Simulation summary

| Formula | Space group | Method | Result | measured |
|---|---|---|---|---|
| LiNdSeS | R3m, #160 | r²SCAN | mass per unit volume 4.62 g/cm3; energy relative to competing phases 15 meV/atom | - |
| PuHf2O6 | P21/c | r²SCAN | mass per unit volume 10.57 g/cm3; energy relative to competing phases 63 meV/atom; cohesive energy Ec 7.33 eV/atom | - |
| ordered Rb0.5K0.5Sn | C2/c, #15 | r²SCAN | mass per unit volume 3.58 g/cm3; energy relative to competing phases 5 meV/atom; cohesive energy Ec 2.40 eV/atom | - |
| ytterbium lutetium oxide YbLu2O4 | Cmcm, #63 | r²SCAN | mass per unit volume 10.52 g/cm3; energy relative to competing phases 51 meV/atom; cohesive energy Ec 6.76 eV/atom | - |
| barium magnesium antimonide BaMg2Sb2 | P-3m1, #164 | r²SCAN | mass per unit volume 4.38 g/cm3; energy relative to competing phases -112 meV/atom; cohesive energy Ec 3.08 eV/atom | density = 4.47 g/cm³ (Al2CaSi2 type, X-ray density) |
| Li3Ga3Te2O12 | P2 | r²SCAN | mass per unit volume 5.08 g/cm3; energy relative to competing phases 105 meV/atom; cohesive energy Ec 4.28 eV/atom | - |
| wolframite-type MnMoO4 | - | r²SCAN+U+rVV10 | mass per unit volume 5.26 g/cm3; energy relative to competing phases -85 meV/atom | MnMoO4 (α, C2/m): density = 4.05 g/cm³ (297 K, pycnometry) |
| Ni(NH3)2Cl2 | Imm2, #44 | r²SCAN+rVV10 | mass per unit volume 2.08 g/cm3; cohesive energy Ec 3.46 eV/atom | - |